Computed values

C10H14AuF3N5O2P (space group P-1) by r2SCAN+rVV10 => calculated smallest valence-to-conduction band separation at the same k-point 3.49 eV, bandgap calculated with spin–orbit coupling (SOC) 3.37 eV
Sr5PbO6 (space group C2/m) by r2SCAN with spin–orbit coupling => energy separation of the spin-split valence bands 0.00 meV, linear spin-splitting coefficient for holes 0.00 eV Å, conduction-band spin splitting 0.00 meV, conduction-band spin-splitting coefficient α 0.00 eV Å
C12H14BiBr5N2 (space group P21/c) by r2SCAN+rVV10 => calculated E_gap 1.7 eV
Sr2V3O8(OH) (space group P21/m) by HSE06 => magnitude of the largest V magnetic moment within atomic spheres 1.52 μB
Bi4TaO8Cl (space group P4/mmm) by r²SCAN => calculated density 9.26 g/cm³
SrZn2AlGe (space group I4mm) by r²SCAN => mean atomic volume 20 Å³/atom
InNb3S6 (space group P63/mcm) by r²SCAN => plasma frequency ω_p 2.23 eV, Fermi-surface rms average of v_F 3.25 ×10⁵ m/s, interconnect figure of merit ρλ 33.7 ×10⁻¹⁶ Ω m², minimum plasma frequency 2.19 eV, ω_p,max 2.32 eV, ρλ product along the best axis 31.0 ×10⁻¹⁶ Ω m²
Pt2Zn (space group I4/mmm) by r²SCAN => width of the hyperbolic region 0.00 eV, interband ε_2 averaged over 800–2500 nm 23
CaAg2SiS4 (space group I222) by HSE06 => calculated E_gap 1.5 eV
HoMoC2 (space group Pnma) by r²SCAN => elastic stiffness constant C44 123 GPa, elastic stiffness constant C55 137 GPa, elastic stiffness constant C66 124 GPa
Ca2V3O8 (space group P63) by r2SCAN+U => shear modulus G 27.9 GPa, modulus of elasticity in tension 77.9 GPa, negative ratio of transverse to axial strain 0.40, calculated density 3.71 g/cm³, bulk modulus under hydrostatic loading 123 GPa, elastic anisotropy index Aᵁ 1.0
ScTa3Ru4 (space group Pmmm) by r²SCAN => optical absorption per unit volume of a small spherical particle in water between 400 and 700 nm 8.0 μm²/μm³, optical absorption per unit volume of a small spherical particle in water between 700 and 1350 nm 5.8 μm²/μm³
C20H20AgF6N4Sb (space group I-4) by r2SCAN+rVV10 shifted to the HSE06 gap => refractive index perpendicular to the c axis at 589 nm 1.69, real part of the refractive index for E ∥ c at 589 nm 1.67
Y3Mg2In4 (space group C2/m) by r²SCAN => Mg–In nearest-neighbor distance 2.81 Å, Y–In nearest-neighbor distance 3.31 Å, Y–Mg nearest-neighbor distance 3.33 Å
ZrPdZn (space group Immm) by r²SCAN => absolute value of eQV_zz/h at the palladium nucleus 151 MHz, highest ν_NQR(Pd) 44.9 MHz, principal component of the electric field gradient at the zinc site 5.57 ×10²¹ V/m², zinc electric field gradient (EFG) asymmetry parameter 0.26, absolute value of eQV_zz/h at the zinc nucleus 16.4 MHz, highest ν_NQR(Zn) 4.87 MHz
NiRhAs4 (space group P21/c) by r²SCAN => mean atomic volume 17 Å³/atom
Ca2AgAl7 (space group P4mm) by r²SCAN => plasma frequency ω_p 4.22 eV, Fermi-surface rms average of v_F 8.23 ×10⁵ m/s, interconnect figure of merit ρλ 24.4 ×10⁻¹⁶ Ω m², minimum plasma frequency 1.30 eV, ω_p,max 5.08 eV, ρλ product along the best axis 17.0 ×10⁻¹⁶ Ω m²
LaAu3Sb2 (space group P-1) by r²SCAN => principal component of the electric field gradient at the lanthanum site 3.65 ×10²¹ V/m², lanthanum electric field gradient (EFG) asymmetry parameter 0.78, absolute value of eQV_zz/h at the lanthanum nucleus 18.2 MHz, highest ν_NQR(La) 3.65 MHz
stibnite-type bismuth trisulfide by r2SCAN+rVV10 => effective mass of holes in the b direction 1.1 m_0, hole effective mass along the c axis 1.5 m_0, effective mass of holes in the a direction 1.9 m_0
SrHfS3 (space group P21/m) by r2SCAN shifted to the HSE06 gap => RI (long-wavelength limit) 2.45, ε_inf 6.01, n at 589 nm 2.66, static electronic birefringence 0.171, Δn at 589 nm 0.253, lowest photon energy with direct absorption coefficient α_dir ≥ 1 μm⁻¹ 2.33 eV
Sc3Zn8Al (space group R3m) by r²SCAN => plasma frequency ω_p 3.61 eV, Fermi-surface rms average of v_F 3.91 ×10⁵ m/s, interconnect figure of merit ρλ 16.1 ×10⁻¹⁶ Ω m², minimum plasma frequency 2.71 eV, ω_p,max 3.99 eV, ρλ product along the best axis 13.4 ×10⁻¹⁶ Ω m²
Sr2FeHfO6 (space group P4/mmm) by r2SCAN+U => principal component of the electric field gradient at the strontium site -0.03 ×10²¹ V/m², principal component of the electric field gradient at the iron site -7.36 ×10²¹ V/m², iron electric field gradient (EFG) asymmetry parameter 0.00, principal component of the electric field gradient at the hafnium site 28.6 ×10²¹ V/m², hafnium electric field gradient (EFG) asymmetry parameter 0.00, absolute value of eQV_zz/h at the hafnium nucleus 2329 MHz
Sr3Pd2Ga9 (space group Immm) by r²SCAN => reflectivity for light of wavelength 450 nm 56 %, reflectivity for light of wavelength 550 nm 58 %, reflectivity for light of wavelength 633 nm 61 %, reflectivity for light of wavelength 650 nm 62 %
AlTaVO6 (space group P42nm) by r2SCAN+U => average electron effective mass 12.00 m_0
RbKIn2Te4 (space group I422) by r2SCAN+rVV10 => principal component of the electric field gradient at the rubidium site 3.61 ×10²¹ V/m², rubidium electric field gradient (EFG) asymmetry parameter 0.00, absolute value of eQV_zz/h at the rubidium nucleus 11.6 MHz, highest ν_NQR(Rb) 5.82 MHz, principal component of the electric field gradient at the potassium site 1.42 ×10²¹ V/m², potassium electric field gradient (EFG) asymmetry parameter 0.00
Sr2CaSbN (space group P4/mmm) by r2SCAN+rVV10 => hole eff. mass (ab plane) 0.32 m_0, hole effective mass along the c axis 0.56 m_0
Tl2SeBr2Cl4 (space group I4/m) by r2SCAN+rVV10 => ΔE(VB1–VB2) 0.09 eV
GaHTe (space group Cm) by r2SCAN+rVV10 => average atomic basin volume of gallium from Bader analysis 19.9 Å³, average atomic basin volume of hydrogen from Bader analysis 10.1 Å³, average atomic basin volume of tellurium from Bader analysis 42.9 Å³
TlFeCl5 (space group P-1) by r2SCAN+U+rVV10 => average atomic basin volume of thallium from Bader analysis 25.6 Å³, average atomic basin volume of iron from Bader analysis 11.1 Å³, average atomic basin volume of chlorine from Bader analysis 32.2 Å³
In4Sn3O12 (space group P1) by r²SCAN => elastic stiffness constant C44 82.4 GPa, elastic stiffness constant C55 82.5 GPa, elastic stiffness constant C66 87.2 GPa, elastic stiffness constant C14 -12.4 GPa, elastic stiffness constant C15 -2.3 GPa, elastic stiffness constant C16 20.0 GPa
Sr2Ir2Ge (space group C2/c) by r²SCAN => per-atom electron population of the occupied Ir(5d) states 8.4, Ir 5d-band center vs. E_F (occupied states) -2.43 eV, per-atom electron population of the occupied Ge(4s) states 1.6, Ge 4s-band center vs. E_F (occupied states) -8.98 eV, per-atom electron population of the occupied Ge(4p) states 3.1, Ge 4p-band center vs. E_F (occupied states) -3.36 eV
Rb2SbBr6 (rubidium hexabromoantimonate(IV)) (space group Fm-3m) by r2SCAN+rVV10 => DOS at the Fermi level 0.34 per eV per atom